We ran PBEsol on Sr<sub>2</sub>UCu<sub>2</sub>S<sub>5</sub> (space group C2/m) (uniaxial strain ε = +1% along [001]) and found that its longest U–neighbour distance in the first coordination sphere is 2.709 angstrom and its mean strain normal to the load axis is -0.240 %.
We ran PBEsol on UGe<sub>2</sub> (space group Cmmm) and found that its longest U–neighbour distance in the first coordination sphere is 3.404 angstrom.
When URuB4 (space group Cmmm) (+1% uniaxial strain along [001]) is calculated with r²SCAN, the longest U–neighbour distance in the first coordination sphere is 3.115 angstrom and the mean strain normal to the load axis is -0.235 %.